bare Ru(0001), surface Ru atom (bonded to H and 9 Ru; level with the adsorbate-free surface's top heavy atom; one of 2 alike) beside reacted RuCp2 (split into C10H9Ru (on Ru) and H (on Ru)), coverage 0.99 per nm²; PBEsol ΔSCF on r2SCAN+rVV10 geometries (remark: its lab check passed, but had no case like this; other products may be lower); binding energy E_b of the ruthenium 3d5/2 level with respect to the Fermi energy after calibration to one experimental line: 279.65 eV; Ru 3d5/2 binding energy shift relative to the substrate peak: -0.34 eV
bare RuAl(110); RPBE ΔSCF on r2SCAN+rVV10 geometries (remark: its lab check passed, but had no case like this; its calibration, in a metal, may not carry over); Ru 3d5/2 core-level binding energy of interior atoms in the bulk, relative to E_F and calibrated against one experimental line: 278.71 eV; Al 2p3/2 core-level binding energy of interior atoms in the bulk, relative to E_F and calibrated against one experimental line: 71.71 eV